Calculated properties

Compound, Space group, Functional, Result
BaSr2As4, "Fdd2, No. 43", r²SCAN+rVV10, cell volume per atom 29.8 Å3/atom
Ba2Au3Zn6, "P-62m, No. 189", DFT (r2SCAN), 5p-projected electron count per Ba site in the occupied bands 6.0; occupied Ba 5p band centre relative to EF -13.71 eV; 5d-projected electron count per Au site in the occupied bands 9.8; occupied Au 5d band centre relative to EF -4.89 eV; 3d-projected electron count per Zn site in the occupied bands 10; occupied Zn 3d band centre relative to EF -7.52 eV
Hf4Ti2C3Sb3, "C2/c, No. 15", DFT (r2SCAN), distance between the nearest titanium and carbon atoms 2.21 angstrom; distance between the nearest hafnium and carbon atoms 2.27 angstrom; distance between the nearest titanium and antimony atoms 2.94 angstrom
Ta3S2, "I4/mmm, No. 139", r²SCAN+rVV10, DOS(EF) 0.36 per eV per atom
ScCr2B2, "I4/mmm, No. 139", DFT (r2SCAN), elastic stiffness constant C11 299 GPa; elastic stiffness constant C12 278 GPa; elastic stiffness constant C13 87.0 GPa; elastic stiffness constant C33 528 GPa; elastic stiffness constant C44 178 GPa; elastic stiffness constant C66 205 GPa
CaHfV2O8, "I-4m2, No. 119", r²SCAN shifted to the HSE06 gap, direct optical absorption onset E_onset at 1 μm⁻¹ 4.46 eV; theoretical offset of the absorption onset above the band gap 0.37 eV; direct optical absorption onset E_onset at 10 μm⁻¹ 4.94 eV; optical absorption coefficient for vertical transitions at a wavelength of 589 nm 0.00 per μm; ideal solar cell efficiency for a 0.5 μm thick absorber with direct absorption only 0.0 %
Na3EuBr6, "R3, No. 146", r²SCAN+rVV10, magnetic moment at the Eu site 6.26 μ_B
PdBi4, "P4/nbm, No. 125", r²SCAN+rVV10, resistivity–mean free path product along the worst axis 16.5 ×10⁻¹⁶ Ω m²